First-principles data

* K₂ZnGeO₄ (I4̄): DFT (r2SCAN) E_form -1.88 eV atom⁻¹
* CaBe3O4 (Ama2): DFT (r2SCAN) E_form -2.97 eV atom⁻¹
* AuCu3-type USn₃: DFT (r2SCAN) E_form -0.25 eV atom⁻¹; vs experimental value: formation enthalpy = -96.6 kJ/mol, or -0.25 eV/atom (298 K)
* intermetallic Tb₂ThNi₂ (C2/m): DFT (r2SCAN) E_form -0.35 eV atom⁻¹
* Na₃LiSi₂O₆ (P2₁): r2SCAN+rVV10 E_form -2.62 eV atom⁻¹
* Li₂PbF₆ (lithium lead fluoride) (P4₂/mnm): r2SCAN+rVV10 E_form -2.65 eV atom⁻¹
* SnO (tin oxide) (I4₁/a): DFT (r2SCAN) E_form -1.35 eV atom⁻¹; vs experimental value: SnO (romarchite, P4/nmm): formation enthalpy = -280.71 kJ/mol
* BiCuW₂O₈ (bismuth copper tungsten oxide) (C2/c): DFT (r2SCAN) E_form -1.86 eV atom⁻¹